{"formula": "Ti6ZrGe4", "sg": "#166", "case": "(0001) surface, 14.0 Å thick film", "xc": "vdW-DF2", "average DOS within approximately ±0.2 eV of the Fermi level [states/eV per atom]": 1.198}
{"formula": "InCe2", "sg": "#194", "case": "(11-20) surface, 5.4 Å thick film", "xc": "SevenNet-l3i5 (machine-learned potential)", "specific surface energy [J m-2]": 0.32}
{"formula": "ZrTeS4", "case": "neutral tellurium monovacancy in a sheet, simulation box of 36 atoms", "xc": "TM", "electron affinity χ [eV]": 6.37}
{"formula": "CsBr2", "sg": "C2/m", "xc": "PET-OMAD-S (machine-learned potential)", "cell volume per atom [Å³/atom]": 44.3}